Computed values

Q: What does PBEsol on r2SCAN geometries give for the I1 stacking fault on (0001) in beryllium oxide (space group P6_3mc) (2% biaxial tensile strain in the plane)?
A: The electron potential-energy step across the fault, towards the cation face is -0.168 eV.

Q: What does HSE06 on r2SCAN geometries give for the intrinsic stacking fault on (111) in InAs (space group F-43m) (remark: the cell has little or no gap)?
A: The electron potential-energy step across the fault, towards the cation face is 0.027 eV.